DFT results

| Crystal | Symmetry | Case | Theory | Result |
|---|---|---|---|---|
| stishovite (SiO₂) | P4₂/mnm | shear strain of +3.6% between the [100] and [001] directions | DFT (LDA) | average nearest-neighbor distance 1.743 Å; minimum distance from O to its nearest neighbors 1.743 Å; longest O bond length in the first coordination shell 1.798 Å |
| VWN₂Se₂ | P4mm | lattice fixed to that of SnWN₂Se₂ | PBE+D3(BJ) | average nearest-neighbor distance 2.067 Å; mean V-site bond distance (CN = 4) 1.994 Å |
| PbZnO₂ | P4mm | lattice fixed to that of SnZnO₂ | rev-vdW-DF2 | average nearest-neighbor distance 2.078 Å; mean Pb-site bond distance (CN = 4) 2.326 Å |
| Fe | I4/mmm | shear strain of +2.25% between the [100] and [001] directions | DFT (PBE) | average nearest-neighbor distance 2.419 Å; minimum distance from Fe to its nearest neighbors 2.419 Å; longest Fe bond length in the first coordination shell 2.532 Å |
| ordered W₀.₈₇₅Mo₀.₁₂₅ | C2/m | (001) biaxial strain, ε∥ = +1.5%, ε⊥ = 0 | DFT (PBE) | average nearest-neighbor distance 2.761 Å; minimum distance from Mo to its nearest neighbors 2.761 Å; longest Mo bond length in the first coordination shell 2.797 Å |
| TiTaRu₂ | P4/mmm | lattice fixed to that of TiWRu₂ | DFT (PBEsol) | average nearest-neighbor distance 2.626 Å; mean Ta-site bond distance (CN = 14) 2.868 Å |
| HfZrN2 | Pmma | -3.6% biaxial strain in the (010) plane, other dimensions held | DFT (r2SCAN) | average nearest-neighbor distance 2.197 Å; minimum distance from Zr to its nearest neighbors 2.198 Å; longest Zr bond length in the first coordination shell 2.234 Å |
| sinoite (Si₂N₂O) | - | (010) biaxial strain, ε∥ = +3%, ε⊥ = 0 | DFT (PBE) | average nearest-neighbor distance 1.702 Å; minimum distance from O to its nearest neighbors 1.662 Å; longest O bond length in the first coordination shell 1.662 Å |
| ZrW₅N₆ | C2/m | lattice fixed to that of ZrNb₅N₆ | DFT (PBEsol) | average nearest-neighbor distance 2.101 Å; mean W-site bond distance (CN = 6) 2.214 Å |
| Ag₃Zn₃Sn₂ | Pmm2 | lattice fixed to that of Ag₃Cd₃Sn₂ | DFT (PBEsol) | average nearest-neighbor distance 2.806 Å; average Zn-site bond length (first coordination sphere) 2.978 Å |
| TaNbO5 | P21/m | +1.12% shear strain between [100] and [010] | DFT (PBEsol) | average nearest-neighbor distance 1.888 Å; minimum distance from Ta to its nearest neighbors 1.875 Å; longest Ta bond length in the first coordination shell 2.194 Å |
| Ga2AsSb | R3m | on the lattice of In2AsSb | DFT (PBEsol) | average nearest-neighbor distance 2.668 Å; mean Ga-site bond distance (CN = 4) 2.733 Å |
| Sn₂Cd₂Se₃Te | Pmmm | (001) biaxial strain, ε∥ = +2.25%, ε⊥ = 0 | DFT (PBE) | average nearest-neighbor distance 2.989 Å; minimum distance from Sn to its nearest neighbors 2.959 Å; longest Sn bond length in the first coordination shell 3.139 Å |
| ordered AlSe₀.₅S₀.₅ | - | 2D sheet | DFT (PBEsol) | average nearest-neighbor distance 2.347 Å; geometric thickness (center to center of the outermost atoms) 5.022 Å; lattice parameter along the a axis 3.629 Å; b lattice parameter 6.276 Å; mean Al-site bond distance (CN = 4) 2.430 Å |
| WMo | Cmme | +1.5% biaxial strain in the (001) plane, other dimensions held | DFT (PBEsol) | average nearest-neighbor distance 2.729 Å; minimum distance from W to its nearest neighbors 2.733 Å; longest W bond length in the first coordination shell 2.760 Å |
| ordered Ta₀.₂Nb₀.₈N | P-6m2 | (0001) biaxial strain, ε∥ = +1.5%, ε⊥ = 0 | DFT (PBEsol) | average nearest-neighbor distance 2.233 Å; minimum distance from Nb to its nearest neighbors 2.233 Å; longest Nb bond length in the first coordination shell 2.242 Å |